Task: estimate the PET-MAD-S 1.6 (machine-learned potential) result for AuPdScSn in F4̄3m.
Answer: ΔEf -0.73 eV atom⁻¹

Task: estimate the rVV10 result for Ni₂Si₂TaTi in Amm2.
Answer: ΔEf -0.31 eV atom⁻¹

Task: estimate the LDA+U result for ordered Zn₀.₅Hg₀.₅S₀.₅Se₀.₅ in Cc.
Answer: computed energy band gap 0.21 eV

Q: What does DFT-PBEsol give for Cd₃Hf₂In₆La in C2/m (remark: without LO-TO splitting)?
A: The maximum zone-center phonon frequency (no LO-TO splitting) is 190 1/cm.

Task: estimate the DFT-r2SCAN result for Hg3Zn4Se7 in R3 (on the lattice of Cd3Zn4Se7).
Answer: lowest q = 0 optical phonon frequency ν_opt (minus sign if imaginary) 28.70 1/cm

Q: What does PET-OMat-S (machine-learned potential) give for Na₂S₄SnZn in I4̄2m?
A: The K0 is 36 GPa.

Task: estimate the DFT-HSE06 result for PbSn2ZnTe4 in C2/m.
Answer: volume 30.6 Å³/atom

Task: estimate the DFT-PBEsol result for Ba₂Br₂MgS₂ in I4/mmm (+2% (100) biaxial strain, out-of-plane dimension fixed).
Answer: lowest q = 0 optical phonon frequency ν_opt (minus sign if imaginary) 39.13 1/cm, average electronic part of the relative permittivity 4.360 and long-wavelength refractive index n∞ averaged over polarisation directions 2.088